Compound & System & Theory & Remark & Result \\
\hline
the aqueous cleavage of the Al-N bond of [Al(OH)3-NH2]⁻ (a cluster model of AlN in an alkali) by OH⁻ & 3 further explicit waters, etchant at 1 mol/L, hydrolysis & PBE0-D3(BJ)/SMD//B3LYP-D4 & this method missed its lab check; continuum solvation is poor at so high a charge; includes the metal's uptake of water; the metal may hold too few waters & Gibbs free energy of the reactant complex relative to the separated reactants at 25 °C -6.1 kJ mol⁻¹; G(TS) − ΣG(isolated reactants) for Al–N bond cleavage at 25 °C 1.6 kJ mol⁻¹; Gibbs energy ΔG of the post-reactive complex relative to the reactants at infinite separation (25 °C) -27.5 kJ mol⁻¹ \\
the aqueous cleavage of the Si-N bond of Si(NH2)F2-NH2 (a cluster model of silicon nitride) by HF with H3O⁺ & 3 further explicit waters, etchant at 1 mol/L, its parts already together, associative path & r2SCAN-D4/SMD//B3LYP-D4 & this method missed its lab check & Gibbs free energy of the reactant complex relative to the separated reactants at 25 °C 11.1 kJ mol⁻¹; free energy of intermediate 1 (adduct) at 25 °C with respect to the separated reactants -59.2 kJ mol⁻¹; second-intermediate free energy referenced to the free reactants (adduct, 25 °C) -62.4 kJ mol⁻¹; free energy of adduct intermediate IM3 with respect to the isolated reactants at 25 °C -88.3 kJ mol⁻¹; G(TS3, Si-O forming) − G(separated reactants) at 25 °C -79.8 kJ mol⁻¹; G(INT4, adduct) − G(separated reactants) at 25 °C -140.3 kJ mol⁻¹ \\